DFT results

With DFT (r2SCAN), we obtain for LaYNi2 (Amm2) a mean Bader atomic volume of lanthanum of 23.4 Å3, a mean Bader atomic volume of yttrium of 17.3 Å3 and a mean Bader atomic volume of nickel of 22.1 Å3.
Calculations on VCr2MnO6 (No. 1) with r2SCAN+U yield a mean Bader atomic volume of manganese of 9.3 Å3, a mean Bader atomic volume of chromium of 7.7 Å3, a mean Bader atomic volume of vanadium of 7.1 Å3 and a mean Bader atomic volume of oxygen of 11.5 Å3.
With DFT (r2SCAN), we obtain for Ru5MgSc4 (No. 123) a mean Bader atomic volume of scandium of 9.9 Å3, a mean Bader atomic volume of magnesium of 5.2 Å3 and a mean Bader atomic volume of ruthenium of 23.1 Å3.
Calculations on RbPu2Cl5 (I4/mcm) with r2SCAN+U yield a mean Bader atomic volume of rubidium of 28.0 Å3, a mean Bader atomic volume of plutonium of 22.5 Å3 and a mean Bader atomic volume of chlorine of 30.6 Å3.